Computed values

formula & symmetry & method & θ$_D$ from elastic constants [K] \\
\hline
Ba$_2$HgNi & R3m & DFT (PBEsol) & 83.51 \\
Ca$_2$O$_3$Sr & P$\bar{3}$m1 & SOGGA11 & 506.2 \\
Al$_2$InNP$_2$ & Cm & SevenNet-0 (machine-learned potential) & 384.5 \\
ZrW3B4 & Pmm2 & DFT (PBEsol) & 567.3 \\
GeO$_8$Si$_2$Ti & Immm & rigid-ion Morse (force field) & 851.7 \\
AgHf$_2$In & P4/mmm & DFT (PBEsol) & 248.6 \\
HfSiTi & Ima2 & DFT (PBEsol) & 448.3 \\
AgSbSe & C2/m & DFT (PBEsol) & 167.6 \\
Li2Be2PAs & P4mm & DFT (PBEsol) & 525.0 \\
PdRb$_2$SSe & Imm2 & DFT (PBEsol) & 199.7 \\
Ti4Mo3Cu & Pmmm & DFT (PBEsol) & 348.5 \\
MnS$_4$SnTl$_2$ & I$\bar{4}$2m & DFT (PBEsol) & 174.7 \\